DFT results

Within PBEsol, Sb substituting for Si in YNi2Si2 (I4/mmm) (1 in 10) is found to have a density of states within about 0.4 eV of the Fermi level of 0.552 states/eV per atom.